Calculated properties

a-InGaZnO4 (low density, 4.75 g/cc), O atom (bonded to 3 Ga; 2.65 Å from the defect) at an O vacancy holding two H (charge 0; as two H on metals; the missing O was bonded to 1 Ga and 2 Zn; nearest metals Ga at 1.8 Å, Zn at 2.0 Å, Zn at 2.8 Å, In at 2.9 Å and Ga at 3.7 Å) by HSE06 on r2SCAN geometries (remark: such values missed their lab check; a learned potential made the glass) → ¹⁷O NMR quadrupolar coupling parameter C_Q 4.79 MHz
amorphous In-Ga-Zn oxide (In:Ga:Zn = 1:3:6), O atom (bonded to 1 In, 1 Ga and 2 Zn; 3.12 Å from the defect) at an O vacancy holding one H (charge +1; as H on metal; the missing O was bonded to 1 In and 2 Zn; nearest metals Zn at 1.9 Å, In at 2.1 Å, Zn at 2.4 Å, Zn at 3.0 Å and Zn at 3.0 Å) by HSE06 on r2SCAN geometries (remark: such values missed their lab check; a learned potential made the glass) → ¹⁷O NMR quadrupolar coupling parameter C_Q -2.41 MHz
Ga2O3 in the amorphous phase, O atom (bonded to 3 Ga; 2.92 Å from the defect) at interstitial H (charge -1; as H on metal; nearest metals Ga at 1.7 Å, Ga at 1.8 Å, Ga at 2.6 Å, Ga at 3.2 Å and Ga at 3.4 Å) by HSE06 on r2SCAN geometries (remark: such values missed their lab check; a learned potential made the glass; usually not the lowest form at this charge) → ¹⁷O NMR quadrupolar coupling parameter C_Q 6.66 MHz
a-In-Ga-O (cation ratio In:Ga = 1:5), O atom (bonded to 1 In and 2 Ga at 1.82 to 2.20 Å), quenched structure 1, no defects by r2SCAN with semicore states (remark: such values missed their lab check; a learned potential made the glass) → ¹⁷O NMR quadrupolar coupling parameter C_Q 3.98 MHz
non-crystalline In–Ga–Zn oxide with [In]:[Ga]:[Zn] = 5:1:3, O atom (bonded to 1 In, 1 Ga and 1 Zn; 2.44 Å from the defect) at interstitial H (charge +1; as a hydroxyl; nearest metals Zn at 2.3 Å, In at 2.6 Å, In at 2.7 Å, In at 2.7 Å and Zn at 3.0 Å) by HSE06 on r2SCAN geometries (remark: such values missed their lab check; a learned potential made the glass) → ¹⁷O NMR quadrupolar coupling parameter C_Q 4.89 MHz
non-crystalline In–Ga–Zn oxide with [In]:[Ga]:[Zn] = 2:1:2, O atom (bonded to 1 In, 2 Ga and 1 Zn; to 2 Ga and 1 Zn without the defect; 2.27 Å from the defect) at interstitial H (charge -1; as H on metal; nearest metals Ga at 1.7 Å, In at 1.9 Å, In at 3.0 Å, Ga at 3.0 Å and In at 3.2 Å) by HSE06 on r2SCAN geometries (remark: such values missed their lab check; a learned potential made the glass; usually not the lowest form at this charge) → ¹⁷O NMR quadrupolar coupling parameter C_Q -2.23 MHz
non-crystalline In–Ga–Zn oxide with [In]:[Ga]:[Zn] = 1:1:4, O atom (bonded to 1 In, 1 Ga and 1 Zn at 1.79 to 2.11 Å), quenched structure 1, no defects by r²SCAN (remark: such values missed their lab check; a learned potential made the glass) → ¹⁷O NMR quadrupolar coupling parameter C_Q -4.71 MHz, asymmetry ηQ of the quadrupole coupling tensor 0.81
amorphous In-Ga oxide (In:Ga = 1:1), O atom (bonded to 3 In at 2.09 to 2.13 Å), defect-free, quenched sample 3 by HSE06 on r2SCAN geometries (remark: such values missed their lab check; a learned potential made the glass) → ¹⁷O NMR quadrupolar coupling parameter C_Q 4.48 MHz
amorphous In-Ga-Zn oxide (In:Ga:Zn = 3:1:1), O atom (bonded to 2 In and 1 Ga; 2.86 Å from the defect) at an O vacancy holding one H (charge +1; as H on metal; the missing O was bonded to 3 In and 1 Ga; nearest metals Ga at 1.7 Å, In at 2.3 Å, In at 2.6 Å, In at 2.7 Å and In at 3.3 Å) by r²SCAN (remark: such values missed their lab check; a learned potential made the glass) → ¹⁷O NMR quadrupolar coupling parameter C_Q 6.70 MHz, asymmetry ηQ of the quadrupole coupling tensor 0.52
amorphous In-Ga-Zn oxide (In:Ga:Zn = 1:2:1), O atom (bonded to 2 In and 1 Ga at 1.85 to 2.11 Å), defect-free, quenched sample 1 by r²SCAN (remark: such values missed their lab check; a learned potential made the glass) → ¹⁷O NMR quadrupolar coupling parameter C_Q -4.26 MHz, asymmetry ηQ of the quadrupole coupling tensor 0.85
amorphous In-Ga-Zn oxide (In:Ga:Zn = 2:1:1), O atom (bonded to 1 In, 1 Ga and 2 Zn; 3.73 Å from the defect) at interstitial H (charge -1; as a hydroxyl; nearest metals Ga at 2.4 Å, In at 2.7 Å, In at 2.9 Å, Zn at 2.9 Å and In at 3.1 Å) by LAK on r2SCAN geometries (remark: such values missed their lab check; a learned potential made the glass; the structure isn't a minimum in HSE06; it may ionize in a larger cell; metals trap two of the electrons, and in HSE06 such forms are almost never as stable as charge +1; includes a lasting rearrangement of the glass) → ¹⁷O NMR quadrupolar coupling parameter C_Q 2.70 MHz
a-In-Zn-O (cation ratio In:Zn = 1:1), O atom (bonded to 3 In and 1 Zn at 2.11 to 2.30 Å), quenched structure 2, no defects by HSE06 on r2SCAN geometries (remark: such values missed their lab check; a learned potential made the glass) → ¹⁷O NMR quadrupolar coupling parameter C_Q 2.83 MHz
amorphous In-Ga-Zn oxide (In:Ga:Zn = 10:1:1), O atom (bonded to 2 In and 1 Ga; 2.78 Å from the defect) at an O vacancy holding two H (charge 0; as two H on metals; the missing O was bonded to 3 In and 1 Zn; nearest metals In at 2.1 Å, In at 2.2 Å, Zn at 2.3 Å, In at 3.1 Å and In at 3.2 Å) by r²SCAN (remark: such values missed their lab check; a learned potential made the glass) → ¹⁷O NMR quadrupolar coupling parameter C_Q 4.48 MHz, asymmetry ηQ of the quadrupole coupling tensor 0.52
non-crystalline In–Ga–Zn oxide with [In]:[Ga]:[Zn] = 1:1:2, O atom (bonded to 1 Ga and 2 Zn at 1.84 to 1.94 Å) (the higher in coupling of 2 such), quenched structure 6, no defects by r²SCAN (remark: such values missed their lab check; a learned potential made the glass) → ¹⁷O NMR quadrupolar coupling parameter C_Q 5.44 MHz, asymmetry ηQ of the quadrupole coupling tensor 0.30
a-Ga-Zn-O (cation ratio Ga:Zn = 2:1), O atom (bonded to 2 Ga and 2 Zn; 3.15 Å from the defect) at interstitial H (charge +1; as a hydroxyl; nearest metals Ga at 2.4 Å, Zn at 2.5 Å, Zn at 2.5 Å, Ga at 2.7 Å and Ga at 2.8 Å) by LAK on r2SCAN geometries (remark: such values missed their lab check; a learned potential made the glass) → ¹⁷O NMR quadrupolar coupling parameter C_Q 4.50 MHz
non-crystalline In–Ga–Zn oxide with [In]:[Ga]:[Zn] = 2:2:1, O atom (bonded to 1 In and 2 Ga at 1.84 to 2.09 Å), quenched structure 2, no defects by HSE06 on r2SCAN geometries (remark: such values missed their lab check; a learned potential made the glass) → ¹⁷O NMR quadrupolar coupling parameter C_Q 6.35 MHz